Within r2SCAN+rVV10, GeN$_2$I$_2$ (C2/m, monoclinic) is found to have an E above hull of 26 meV atom⁻¹, a cohesive energy per atom of 3.50 eV per atom, a D$_{calc}$ of 3.80 g cm⁻³ and an energy of formation including the spin-orbit interaction of -0.180 eV per atom.